[rev-vdW-DF2] InGaAsSb (R3m), substitutional carbon on the arsenic site, substituted fraction x = 1/7: N(E) within ~0.4 eV of EF = 0.164 states/eV per atom
[DFT (r2SCAN)] CeSrO3 (P3m1), neutral oxygen vacancy (9-fold site), pure-element reservoirs, 45-atom supercell (remark: doubtful: it includes the strain energy of another functional's geometry): ΔEf = 3.8 eV